Calculated properties

Ga6Ba5H2 (space group No. 165); r2SCAN; conduction-band effective mass 1.10 m0